Calculated properties

| crystal | symmetry | method | result | observed |
|---|---|---|---|---|
| orthorhombic Ni3Ba3As4 | Imm2 | r2SCAN | crystal density 6.22 g/cm³; energy above the convex hull of competing phases 132 meV/atom; atomization energy per atom 3.93 eV atom⁻¹; density of states at the Fermi level 0.74 per eV per atom | - |
| trigonal MnAg4SO3 | P-3m1 | r²SCAN+rVV10 | crystal density 6.05 g/cm³; energy above the convex hull of competing phases 347 meV/atom; atomization energy per atom 3.70 eV atom⁻¹; density of states at the Fermi level 0.16 per eV per atom | - |
| rhombohedral AlGaBN3 | R3m | r2SCAN | crystal density 4.46 g/cm³; energy above the convex hull of competing phases 349 meV/atom; atomization energy per atom 5.37 eV atom⁻¹ | - |
| IrTeF7 | P2/c | r²SCAN+rVV10 | crystal density 6.60 g/cm³; energy above the convex hull of competing phases 117 meV/atom; atomization energy per atom 3.65 eV atom⁻¹ | - |
| CsAuBr3 | I4/mcm | r²SCAN+rVV10 | crystal density 5.74 g/cm³; energy above the convex hull of competing phases -42 meV/atom; atomization energy per atom 2.83 eV atom⁻¹; density of states at the Fermi level 0.07 per eV per atom | - |
| AlNbO3 | Pmn21 | r2SCAN | crystal density 5.29 g/cm³; energy above the convex hull of competing phases 44 meV/atom; atomization energy per atom 6.61 eV atom⁻¹ | - |
| CuOsO3 | C2/m | r²SCAN+U | crystal density 7.13 g/cm³; energy above the convex hull of competing phases 123 meV/atom | - |
| trigonal SnC | P-3m1 | r²SCAN+rVV10 | crystal density 4.69 g/cm³; energy above the convex hull of competing phases 51 meV/atom | - |
| orthorhombic AuCo3 | Pccm | r2SCAN | crystal density 12.27 g/cm³; energy above the convex hull of competing phases 18 meV/atom; atomization energy per atom 4.38 eV atom⁻¹; density of states at the Fermi level 0.77 per eV per atom | - |
| monoclinic InSr2F7 | P21/c | r2SCAN | crystal density 5.04 g/cm³; atomization energy per atom 4.92 eV atom⁻¹ | - |
| triclinic SnCu2O5 | P1 | r²SCAN+rVV10 | crystal density 5.92 g/cm³; energy above the convex hull of competing phases 93 meV/atom; atomization energy per atom 4.31 eV atom⁻¹; density of states at the Fermi level 0.06 per eV per atom | - |
| Ca3TeSe2 | Cmcm | r2SCAN | crystal density 3.78 g/cm³; energy above the convex hull of competing phases 216 meV/atom; atomization energy per atom 4.24 eV atom⁻¹ | - |
| VO2(M1) | - | r²SCAN+U | crystal density 4.66 g/cm³ | density = 4.65 g/cm³ (specific gravity) |
| orthorhombic MoBa2N2 | Cmcm | r2SCAN | crystal density 5.76 g/cm³; energy above the convex hull of competing phases 253 meV/atom; atomization energy per atom 4.47 eV atom⁻¹; density of states at the Fermi level 0.33 per eV per atom | - |
| triclinic GeNbO4 | P1 | r2SCAN | crystal density 4.42 g/cm³; energy above the convex hull of competing phases 96 meV/atom; atomization energy per atom 5.88 eV atom⁻¹ | - |
| MgTaO | P21/m | r2SCAN | crystal density 9.93 g/cm³; energy above the convex hull of competing phases 61 meV/atom; atomization energy per atom 6.09 eV atom⁻¹; density of states at the Fermi level 0.43 per eV per atom | - |
| triclinic Al2Fe2Si3 | P1 | r2SCAN | crystal density 4.12 g/cm³; energy above the convex hull of competing phases 63 meV/atom; atomization energy per atom 4.55 eV atom⁻¹ | - |
| monoclinic V4GaO8 | C2 | r2SCAN | crystal density 4.76 g/cm³; atomization energy per atom 5.79 eV atom⁻¹ | - |
| In5Si2 | C2/m | r2SCAN | crystal density 5.90 g/cm³; atomization energy per atom 3.03 eV atom⁻¹; density of states at the Fermi level 0.31 per eV per atom | - |
| ZrCoPdIn | F-43m | PBEsol | crystal density 9.46 g/cm³; density of states at the Fermi level 0.63 per eV per atom | - |
| Nb4P3N | P63/mmc | r²SCAN+rVV10 | crystal density 6.89 g/cm³; energy above the convex hull of competing phases 112 meV/atom; atomization energy per atom 6.40 eV atom⁻¹; density of states at the Fermi level 0.31 per eV per atom | - |
| orthorhombic Ga6PdCr5 | Immm | r2SCAN | crystal density 7.37 g/cm³; energy above the convex hull of competing phases 38 meV/atom; atomization energy per atom 3.39 eV atom⁻¹; density of states at the Fermi level 0.33 per eV per atom | - |
| orthorhombic Al2MoNbTi4 | Amm2 | r2SCAN | crystal density 5.52 g/cm³; energy above the convex hull of competing phases 11 meV/atom; atomization energy per atom 5.07 eV atom⁻¹; density of states at the Fermi level 0.86 per eV per atom | - |
| orthorhombic MgCs2Ge4 | Cmcm | r2SCAN | crystal density 3.75 g/cm³; energy above the convex hull of competing phases 55 meV/atom; atomization energy per atom 2.88 eV atom⁻¹ | - |